Crystal; System; Method; Remark; Harmonic wavenumber [cm-1]
hydroxylated α-cristobalite SiO2(101) (single silanols, 4.9 OH/nm²); band of the bend of OH bonded to Si and Zn (one mode per cell) at the reacting site before the step Zn-O-H* + HfCl4 → Zn-O-HfCl3* + HCl (earlier: ZnMe2 binds at O-H and loses Me as CH4, then H2O replaces the grafted group's Me with OH, releasing CH4), in-plane cell area of 1.6 nm²; DFT (PBEsol); such values missed their lab check in r2SCAN+rVV10; 996